DFT results

Task: estimate the r²SCAN result for La2 Mo1 O6 in P-3m1.
Answer: bulk modulus 172 GPa

Task: estimate the r²SCAN result for Al1 C2 Tc1 in P6_3/mmc.
Answer: bulk modulus 299 GPa

Task: estimate the r²SCAN result for Bi1 S1 Sc2 in R-3m.
Answer: bulk modulus 80 GPa

Task: estimate the r²SCAN result for B1 O1 Ti3 in R-3m.
Answer: bulk modulus 190 GPa

Q: What does r²SCAN give for Nb2Fe3Ru in P63/mmc?
A: The bulk modulus is 188 GPa.

Task: estimate the r2SCAN+rVV10 result for Hg3AsSe4I in P63mc.
Answer: bulk modulus 28 GPa

Task: estimate the r²SCAN result for C14 W2Co3Si.
Answer: bulk modulus 315 GPa

Task: estimate the r²SCAN result for Cr3 Cu1 S5 in Pna2_1.
Answer: bulk modulus 87 GPa

Task: estimate the r²SCAN result for Be1 Fe2 Ni1 Sc4 in R-3m.
Answer: bulk modulus 85 GPa

Q: What does r²SCAN give for Mo1 Nb5 Sb2 in P4_2/mcm?
A: The bulk modulus is 190 GPa.

Task: estimate the r²SCAN result for Cs5 Ge1 H3 N2 O3 in P1.
Answer: bulk modulus 20 GPa

Q: What does r²SCAN give for Ga1 Mn1 Pd2 in I4/mmm?
A: The bulk modulus is 152 GPa.

Task: estimate the r²SCAN result for MnRu3As8 in P2/m.
Answer: bulk modulus 137 GPa

Task: estimate the r²SCAN result for ScMg3W6Si8 in P1.
Answer: bulk modulus 178 GPa

Task: estimate the r²SCAN result for Ge1 Mn6 Nb6 Si5 in P-62m.
Answer: bulk modulus 158 GPa

Q: What does r2SCAN+U give for Cd1 Mn2 O6 U1 in P-1?
A: The bulk modulus is 114 GPa.